{"formula": "Ni₂In₃Co₂", "sg": "No. 160", "xc": "DFT (PBEsol)", "density ρ [g/cm3]": 8.899, "mean nearest-neighbor separation [Å]": 2.543, "unit cell dimension a [Å]": 2.949, "unit cell dimension c [Å]": 43.09, "⟨d_NN⟩ (In site, 12-fold coordination) [Å]": 2.909}
{"formula": "Sr₄Ag₄AsPBi₂", "sg": "No. 156", "xc": "PET-MAD-S 1.6 (machine-learned potential)", "E_f [eV atom⁻¹]": -0.77}
{"formula": "BaSrZnLaTe4", "sg": "P2/m", "xc": "PET-OMat-S (machine-learned potential)", "incompressibility [GPa]": 30}
{"formula": "Cu₃Cr₄YO₁₂", "sg": "No. 204", "xc": "DFT (r2SCAN)", "remark": "doubtful", "E_f [eV atom⁻¹]": -2.02}
{"formula": "MgLaPtIn3", "sg": "Pmma", "case": "-1.5% biaxial strain in the (001) plane", "xc": "DFT (r2SCAN)", "average volume per atom [Å³/atom]": 22.8}
{"formula": "HgZn₅Se₃Te₃", "sg": "No. 156", "xc": "hybrid DFT (HSE06)", "average volume per atom [Å³/atom]": 27.0}
{"formula": "Al₅GaP₄Sb₂", "sg": "No. 8", "xc": "GW (G₀W₀@PBE)", "calculated smallest direct gap [eV]": 1.406}
{"formula": "Co₂Ta₂Hf₃", "sg": "No. 12", "xc": "MACE-MPA-0 (machine-learned potential)", "average volume per atom [Å³/atom]": 17.4}